DFT results

Task: estimate the SOGGA result for Nb$_{2}$TaW$_{3}$ (Cmm2) (lattice parameters set to TaW$_{3}$Mo$_{2}$ values).
Answer: density of states within about 0.2 eV of the Fermi level 0.624 states/eV per atom

Task: estimate the DFT (LDA) result for CoPt2Pd2 (I4mm).
Answer: density of states within about 0.2 eV of the Fermi level 1.340 states/eV per atom, spin polarisation near the Fermi level -19.45 % and largest spin moment on one atom 1.923 μB